GaP, Y_Ga defect, most stable configuration of each charge state
functional: DD-r²SCAN
remark: not checked against measurements
principal value of the isotropic elastic dipole tensor, P, for q = 0 (positive = expansive): 11.2 eV

InP, Al_i defect, lowest-energy structure on the migration pathway
functional: DFT-PBEsol
remark: a rival form or path lies close; the same calculation in r2SCAN missed its lab check
elastic dipole P at charge +1, Fermi level at the valence band maximum, with P_ij = P δ_ij (positive for expansion of the host): 9.5 eV